Calculated properties

[vdW-DF3-opt1] SrPt₃B (P4mm, No. 99) (remark: doubtful: it includes the strain energy of another functional's geometry): ΔH_f = -0.64 eV/atom